Calculated properties

gaseous In(dmae), name: (2-dimethylaminoethoxo)indium; G0W0@ωB97X-D3(BJ)//ωB97X-D3(BJ) (remark: not checked against measurements); binding energy of occupied level 2 (counted from the highest, with levels of like energy grouped) 8.9 eV; binding energy of occupied level 3 (counted from the highest, with levels of like energy grouped) 9.4 eV; binding energy of occupied level 4 (counted from the highest, with levels of like energy grouped) 10.6 eV; binding energy of occupied level 5 (counted from the highest, with levels of like energy grouped) 12.8 eV; binding energy of occupied level 6 (counted from the highest, with levels of like energy grouped) 13.1 eV; binding energy of occupied level 7 (counted from the highest, with levels of like energy grouped) 13.7 eV
gaseous InMe2(StBu), name: (tert-butanethiolato)dimethylindium; G0W0@ωB97X-D3(BJ)//ωB97X-D3(BJ) (remark: not checked against measurements); binding energy of occupied level 2 (counted from the highest, with levels of like energy grouped) 9.1 eV; binding energy of occupied level 3 (counted from the highest, with levels of like energy grouped) 9.5 eV; binding energy of occupied level 4 (counted from the highest, with levels of like energy grouped) 10.9 eV; binding energy of occupied level 5 (counted from the highest, with levels of like energy grouped) 12.0 eV; binding energy of occupied level 6 (counted from the highest, with levels of like energy grouped) 12.8 eV; binding energy of occupied level 7 (counted from the highest, with levels of like energy grouped) 13.1 eV
gaseous GaHF2, name: difluorohydridogallium; G0W0@ωB97X-D3(BJ)//ωB97X-D3(BJ) (remark: not checked against measurements); binding energy of occupied level 2 (counted from the highest, with levels of like energy grouped) 14.4 eV; binding energy of occupied level 3 (counted from the highest, with levels of like energy grouped) 15.0 eV; binding energy of occupied level 4 (counted from the highest, with levels of like energy grouped) 15.3 eV; binding energy of occupied level 5 (counted from the highest, with levels of like energy grouped) 15.4 eV; binding energy of occupied level 6 (counted from the highest, with levels of like energy grouped) 17.5 eV; binding energy of occupied level 7 (counted from the highest, with levels of like energy grouped) 28.2 eV
gaseous Zn(iPr)2, name: diisopropylzinc; G0W0@ωB97X-D3(BJ)//ωB97X-D3(BJ) (remark: not checked against measurements); binding energy of occupied level 2 (counted from the highest, with levels of like energy grouped) 10.2 eV; binding energy of occupied level 3 (counted from the highest, with levels of like energy grouped) 11.8 eV; binding energy of occupied level 4 (counted from the highest, with levels of like energy grouped) 13.4 eV; binding energy of occupied level 5 (counted from the highest, with levels of like energy grouped) 13.8 eV; binding energy of occupied level 6 (counted from the highest, with levels of like energy grouped) 13.8 eV; binding energy of occupied level 7 (counted from the highest, with levels of like energy grouped) 14.7 eV
gaseous In(NEtMe)3, name: tris(ethylmethylamido)indium; G0W0@ωB97X-D3(BJ)//ωB97X-D3(BJ) (remark: not checked against measurements); binding energy of occupied level 2 (counted from the highest, with levels of like energy grouped) 7.8 eV; binding energy of occupied level 3 (counted from the highest, with levels of like energy grouped) 8.2 eV; binding energy of occupied level 4 (counted from the highest, with levels of like energy grouped) 10.3 eV; binding energy of occupied level 5 (counted from the highest, with levels of like energy grouped) 10.6 eV; binding energy of occupied level 6 (counted from the highest, with levels of like energy grouped) 12.3 eV; binding energy of occupied level 7 (counted from the highest, with levels of like energy grouped) 12.4 eV
gaseous GaMe(NMe2)2, name: bis(dimethylamido)(methyl)gallium; G0W0@ωB97X-D3(BJ)//ωB97X-D3(BJ) (remark: not checked against measurements); binding energy of occupied level 2 (counted from the highest, with levels of like energy grouped) 8.6 eV; binding energy of occupied level 3 (counted from the highest, with levels of like energy grouped) 10.5 eV; binding energy of occupied level 4 (counted from the highest, with levels of like energy grouped) 11.1 eV; binding energy of occupied level 5 (counted from the highest, with levels of like energy grouped) 12.7 eV; binding energy of occupied level 6 (counted from the highest, with levels of like energy grouped) 13.0 eV; binding energy of occupied level 7 (counted from the highest, with levels of like energy grouped) 13.5 eV
gaseous ZnEt(iPr), name: ethyl(isopropyl)zinc; G0W0@ωB97X-D3(BJ)//ωB97X-D3(BJ) (remark: not checked against measurements); binding energy of occupied level 2 (counted from the highest, with levels of like energy grouped) 10.4 eV; binding energy of occupied level 3 (counted from the highest, with levels of like energy grouped) 11.8 eV; binding energy of occupied level 4 (counted from the highest, with levels of like energy grouped) 12.2 eV; binding energy of occupied level 5 (counted from the highest, with levels of like energy grouped) 12.6 eV; binding energy of occupied level 6 (counted from the highest, with levels of like energy grouped) 13.4 eV; binding energy of occupied level 7 (counted from the highest, with levels of like energy grouped) 13.8 eV
gaseous InFI2, name: fluorodiiodoindium; G0W0@ωB97X-D3(BJ)//ωB97X-D3(BJ) (remark: not checked against measurements); binding energy of occupied level 2 (counted from the highest, with levels of like energy grouped) 10.5 eV; binding energy of occupied level 3 (counted from the highest, with levels of like energy grouped) 10.8 eV; binding energy of occupied level 4 (counted from the highest, with levels of like energy grouped) 11.4 eV; binding energy of occupied level 5 (counted from the highest, with levels of like energy grouped) 12.9 eV; binding energy of occupied level 6 (counted from the highest, with levels of like energy grouped) 13.8 eV; binding energy of occupied level 7 (counted from the highest, with levels of like energy grouped) 15.2 eV